hexagonal VAlGd3S7 [P6_3]; DFT (r2SCAN); magnetization M: 0.00 μB per atom
HfZrPdAg [P4mm]; DFT (r2SCAN); volume per atom: 19.0 A^3/atom